Task: estimate the DFT (r2SCAN) result for a substitutional Te impurity at the Sn site in antiperovskite Ca₃SnO (1 in 7).
Answer: substitutional energy 0.31 eV